- Si/NiAl(110), CsCl-type substrate, one adsorbed Si atom per cell, 93 Å² surface cell: r2SCAN mean Al–Si bond distance across the interface between added atoms and substrate 2.67 Å, mean Ni–Si bond distance across the interface between added atoms and substrate 2.24 Å
- Si/IrAl(110), CsCl-type substrate, one adsorbed Si atom per cell, 101 Å² surface cell: r2SCAN mean Al–Si bond distance across the interface between added atoms and substrate 2.81 Å, mean Ir–Si bond distance across the interface between added atoms and substrate 2.32 Å
- Si/RhAl(110), CsCl-type substrate, one adsorbed Si atom per cell, 100 Å² surface cell: r2SCAN mean Al–Si bond distance across the interface between added atoms and substrate 2.80 Å, mean Rh–Si bond distance across the interface between added atoms and substrate 2.28 Å